rev-vdW-DF2 gives the band of the symmetric C-H stretch of CH3 bonded to N (3 modes per cell) at the reacting site after the step Si-H* + Hf(NEtMe)4 → Si-Hf(NEtMe)3* + HNEtMe on 2×1-reconstructed (100) face of silicon with one hydrogen atom chemisorbed on every dimer atom (1.2 nm² surface cell) (remark: not checked against measurements; the product may have lower forms) an infrared intensity (per cell, field normal to the surface) of 11 km/mol.
PBEsol predicts that the band of the wag of CH2 bonded to C and Zn (mixed with the rock of CH3 bonded to C; one mode per cell) at the reacting site before the step O-H* + O-ZnEt* → (O)2Zn* + C2H6 (earlier: ZnEt2 binds at O-H and loses Et as C2H6) on amorphous InGaZnO4 surface model (OH coverage = 6.9 nm⁻²) (1.2 nm² surface cell) (remark: not checked against measurements; one small patch, and a learned potential made the glass; rough, from few k-points) has an infrared intensity (per cell, summed over both in-plane directions) of 3.9 km/mol.
r2SCAN+rVV10 gives the band of the in-plane vibration of H bonded to three Rh (the lower in wavenumber of 2 such; one mode per cell) at the reacting site after the step N2H4 → NHNH2* + H* (N2H4 dissociates at a bond to H) on Rh(111) with no preadsorbed species (1.0 nm² surface cell) (remark: not checked against measurements; the product may have lower forms) an infrared intensity (per cell, field normal to the surface) of 0.0 km/mol.
rev-vdW-DF2 gives the band of the bend of OH bonded to Si (mixed with the bend of OH bonded to Ge; the highest in wavenumber of 3 such; one mode per cell) at the reacting site before the step Ge-O-H* + Hf(NMe2)4 → Ge-O-Hf(NMe2)3* + HNMe2 (earlier: GeCl4 binds at O-H and loses Cl as HCl, then H2O replaces the grafted group's Cl with OH, releasing HCl (three times)) on α-cristobalite SiO2(101) with a single-silanol density of 4.9 nm⁻² (1.6 nm² surface cell) (remark: not checked against measurements) an infrared intensity (per cell, field normal to the surface) of 14 km/mol.
r2SCAN+rVV10 predicts that the band of the symmetric Mo-N stretch of NH2 bonded to two Mo (one mode per cell) at the reacting site after the step NH3 → NH2* + H* (NH3 dissociates at a bond to H) on Mo(110), with half a layer of O in threefold hollows (2×1) (1.1 nm² cell) (remark: not checked against measurements; the product may have lower forms) has an infrared intensity (per cell, field normal to the surface) of 1.1 km/mol.
PBEsol predicts that the band of the antisymmetric N-H stretch of weakly hydrogen-bonded NH2 bonded to Hf and Si (the higher in wavenumber of 2 such; one mode per cell) at the reacting site after the step N-H* + N-HfCl3* → (N)2HfCl2* + HCl (earlier: HfCl4 binds at N-H and loses Cl as HCl) on β-Si3N4(0001) with 6.0 NH2 and 6.0 NH per nm² (1.5 nm² cell) (remark: not checked against measurements; another conformer than in r2SCAN+rVV10; the product may have lower forms) has an infrared intensity (per cell, field normal to the surface) of 14 km/mol.
PBEsol gives the band of the rock of CH3 bonded to Al (mixed with the rock of CH3 bonded to Al and Hf; 2 modes per cell) at the reacting site after the step O-H* + AlMe3 → O-AlMe2* + CH4 on hydroxylated monoclinic HfO2(-111) slab carrying 2.3 bridging and 2.3 terminal OH groups per square nanometer (1.3 nm² surface cell) (remark: not checked against measurements; the product may have lower forms) an infrared intensity (per cell, field normal to the surface) of 34 km/mol.
PBEsol predicts that the band of the C-C stretch of CH bonded to two C and Ru (mixed with the C-C stretch of CH bonded to two C; the lower in wavenumber of 2 such; one mode per cell) at the reacting site before the step C5H5* + H* → CpH (earlier: CpH dissociates at a bond to H) on Ru(0001) with no preadsorbed species (1.0 nm² surface cell) (remark: not checked against measurements) has an infrared intensity (per cell, field normal to the surface) of 1.2 km/mol.
r2SCAN+rVV10 gives the band of the skeletal bend at N bonded to two Au and two C (mixed with the antisymmetric Au-N stretch of N bonded to two Au and two C; the lower in wavenumber of 2 such; one mode per cell) at the reacting site after the step SiMe3(NMe2) → SiMe3* + NMe2* on Au(111) with no preadsorbed species (1.2 nm² surface cell) (remark: not checked against measurements; the real surface's full reconstruction is left out; the product may have lower forms) an infrared intensity (per cell, field normal to the surface) of 0.1 km/mol.
r2SCAN+rVV10 predicts that the band of the Si-H stretch of SiH bonded to Cl and two Ir (one mode per cell) at the reacting site before the step SiH2Cl* → SiH2* + Cl* (earlier: SiH2Cl2 dissociates at its bond to Cl) on Ir(111) with no preadsorbed species (1.0 nm² surface cell) (remark: not checked against measurements; one H had left the Si atom beforehand, which the equation doesn't show) has an infrared intensity (per cell, field normal to the surface) of 19 km/mol.
rev-vdW-DF2 gives the band of the bend of SH bonded to Ge (one mode per cell) at the reacting site after the step S-H* + MoO2Cl2 → S-MoO2Cl* + HCl on Ge(100)-(2×1) with coadsorbed SH and H (one pair per dimer, all SH along one edge of the dimer row) (1.3 nm² surface cell) (remark: not checked against measurements; the product may have lower forms) an infrared intensity (per cell, field normal to the surface) of 0.8 km/mol.
rev-vdW-DF2 gives the band of the rock of SiH2 bonded to two Si (mixed with the motion of the slab's own bonds; torsion of SiH2 bonded to Si; the lower in wavenumber of 2 such; one mode per cell) at the reacting site after the step Si2H6(g) → Si2H5* + H* (at the two atoms of one dimer (bare Si and bare Si)) on clean Si0.75Ge0.25(001)-2×1 (2.4 nm² surface cell) (remark: not checked against measurements; the product may have lower forms; less sure, as it couples to atoms that were held) an infrared intensity (per cell, field normal to the surface) of 0.8 km/mol.
PBEsol gives the band of the W-O stretch of O bonded to Hf and three W (the 2nd highest in wavenumber of 3 such; one mode per cell) at the reacting site after the step HfCl4 → HfCl3* + Cl* on W(110), with half a layer of O in threefold hollows (2×1) (1.1 nm² cell) (remark: not checked against measurements; the product may have lower forms) an infrared intensity (per cell, field normal to the surface) of 1.0 km/mol.
PBEsol gives the band of the O-H stretch of OH bonded to Al and Hf (the higher in wavenumber of 2 such; one mode per cell) at the reacting site after the step O-H* + HfCl4 → O-HfCl3* + HCl on (1-102)-oriented α-Al2O3 with a hydroxylated surface (4.1 terminal and 4.1 bridging OH sites/nm²) (1.2 nm² surface cell) (remark: not checked against measurements; the product may have lower forms; rough, from few k-points) an infrared intensity (per cell, summed over both in-plane directions) of 40 km/mol.